vdW-DF2 run on monoclinic Mg2Y2Rh4SnSi3 (C2/m) (remark: doubtful: it includes the strain energy of another functional's geometry) finished: energy of formation = -0.6 eV/atom
r2SCAN-L run on orthorhombic W3Co3Pt2 (Pmm2) (remark: doubtful: it includes the strain energy of another functional's geometry) finished: energy of formation = 0.1 eV/atom